Simulation summary

* DySI (013) surface (Pmmn), outermost layer I, subsurface Dy, I, S, S and Dy, from the bulk band edges: HSE (remark: 4f levels left out) ionization energy 7.0 eV
* fluorite-type BaF₂ (110) surface, outermost layer half a plane of BaF₂, subsurface BaF₂, from the bulk band edges: r²SCAN ionization energy 7.3 eV
* double perovskite Ca₂MgWO₆ (001) surface, outermost layer 2 O, subsurface MgW, from the bulk band edges: HSE ionization energy 7.7 eV
* rhombohedral B₄C (0001) surface (R3̄m), outermost layer half a plane of C, subsurface 3 B, from the bulk band edges: r²SCAN ionization energy 6.2 eV
* AgCuAl₂O₄ (101̄0) surface (P6̄m2), outermost layer AgO₂, subsurface 2 Al, from the bulk band edges: HSE ionization energy 5.5 eV
* cubic Na₃PSe₄ (110) surface (I4̄3m), outermost layer half a plane of Na, subsurface Se, from the bulk band edges: HSE ionization energy 4.6 eV
* CdGeAsP (011) surface (I2₁2₁2₁), outermost layer half a plane of As, subsurface Cd, from the bulk band edges: r²SCAN ionization energy 4.6 eV
* Y₂Ru₂O₇ (311) surface (Fd3̄m), outermost layer O, subsurface 0.5 O (out of 2 O), Y₂Ru (out of Y₃Ru) and 2 O, from the bulk band edges: r²SCAN ionization energy 5.0 eV
* La2W2O9 (P-1), (100) surface, ending in O over La, from the bulk band edges: r²SCAN ionization energy 6.7 eV
* Sr₂Cu₂HfS₅ (201̄) surface (C2/m), outermost layer half a plane of HfS₂, subsurface Cu, from the bulk band edges: HSE ionization energy 6.0 eV
* Ca₃Ti₂O₇ (001) surface (I4/mmm), outermost layer O, subsurface Ca, from the bulk band edges: r²SCAN ionization energy 4.8 eV
* Mn₃(AsO₄)₂ (011) surface (P2₁/c), outermost layer half a plane of O, subsurface Mn, half a plane of O and As, from the bulk band edges: HSE ionization energy 7.1 eV
* Ag₅SiO₄ (010) surface (Pnnm), outermost layer O, subsurface 2 O, from the bulk band edges: r²SCAN ionization energy 5.9 eV
* Na₂MgCl₄ (111) surface (Pbam), outermost layer 2 Cl, subsurface Na, from the bulk band edges: r²SCAN ionization energy 7.5 eV
* scheelite-type LuVO4 (I41/a), (112) surface, ending in O over 2 O, from the bulk band edges: HSE ionization energy 8.5 eV
* LiNb₃O₈ (101) surface (P2₁/c), outermost layer 4 O, subsurface 4 O and LiNb₃, from the bulk band edges: HSE ionization energy 9.6 eV
* ScNbIr2Sb2 (Pmn21), (010) surface, ending in ScSb over Ir, from the bulk band edges: HSE ionization energy 4.0 eV
* Ca₃NiMnO₆ (022̄1) surface (R3̄c), outermost layer O (out of CaNiO₂), subsurface O and Ca, from the bulk band edges: HSE ionization energy 6.1 eV
* Al(OH)2I·2H2O (C2/c), (100) surface, ending in half a plane of H over H, from the bulk band edges: HSE ionization energy 6.3 eV
* Ca₃Mn₂O₆ (001) surface (I4/mmm), outermost layer O, subsurface Ca, from the bulk band edges: r2SCAN+U ionization energy 4.6 eV
* HfTi₃O₈ (010) surface (P1̄), outermost layer O, subsurface O, O, O and Hf, from the bulk band edges: HSE ionization energy 8.4 eV
* GaCrSnO₆ (101) surface (P4₂nm), outermost layer O, subsurface Cr, from the bulk band edges: HSE ionization energy 8.0 eV
* Ba₂NiF₆ (101) surface (I4/mmm), outermost layer half a plane of F, subsurface Ba, from the bulk band edges: HSE ionization energy 7.9 eV
* In₃AsP₂ (010) surface (Cc), outermost layer In₂AsP, subsurface In₂P₂, from the bulk band edges: HSE ionization energy 5.5 eV
* alpha-TeO₂ (100) surface, outermost layer Te, subsurface O, from the bulk band edges: HSE ionization energy 6.5 eV
* Y3Mn2Sb3O14 (R-3m), (10-14) surface, ending in half a plane of O over 2 O and YMn2Sb, from the bulk band edges: HSE ionization energy 5.6 eV
* MnPSe₃ (101̄1) surface (R3̄), outermost layer P, subsurface Se, from the bulk band edges: r2SCAN+rVV10 ionization energy 5.8 eV
* Zn2FeAl3O8 (R-3m), (01-12) surface, ending in half a plane of Al2O4 over Zn, from the bulk band edges: r2SCAN+U ionization energy 6.7 eV
* luzonite-type InGa₃As₄ (210) surface, outermost layer As, subsurface InGa, from the bulk band edges: r2SCAN+rVV10 ionization energy 4.7 eV
* elpasolite Cs₂NaBiF₆ (100) surface, outermost layer half a plane of Cs₂F₂, subsurface NaBiF₄, from the bulk band edges: r²SCAN ionization energy 5.4 eV
* Cs₆K₃AlSb₄ (101̄1) surface (P6₃/mmc), outermost layer half a plane of K, subsurface half a plane of Sb, half a plane of K and Cs, from the bulk band edges: HSE ionization energy 2.6 eV
* K₂H₇P₃O₉ (101) surface (P1̄), outermost layer H (out of HO), subsurface O, H, HO, P, O (out of HO) and P, from the bulk band edges: HSE ionization energy 8.0 eV